First-principles data

| compound | symmetry | system | theory | lowest Γ-point phonon frequency excluding acoustic modes (imaginary reported as negative) [cm⁻¹] |
|---|---|---|---|---|
| Hg$_2$Cd$_3$S$_4$Se | No. 160 | under biaxial strain of +3% in the (0001) plane | Stillinger-Weber (force field) | 38.38 |